First-principles data

BiCl3, sheet, -0.8% uniaxial strain in its plane, at right angles to a shortest lattice vector by r2SCAN+SOC → valence band maximum below the vacuum level 8.08 eV
PbSnTe2 in Pmma, -0.5% biaxial strain in the (001) plane by optB88-vdW → ΔE vs. the undeformed cell 0.228 meV atom⁻¹, average of the two in-plane principal stresses (tension taken as positive) -0.265 GPa
PtCoO2 in R-3m, pressurized to 4.5 GPa by PET-MAD-S 1.6 (machine-learned potential) → volume 10.0 Å^3/atom
rhombohedral BiFeO3 in R3c, +2.25% biaxial strain in the (0001) plane, other dimensions held by DFT (r2SCAN) → average distance from each atom to its closest neighbor 2.020 angstrom, shortest Bi nearest-neighbour distance 2.257 angstrom, longest Bi–neighbour distance in the first coordination sphere 2.591 angstrom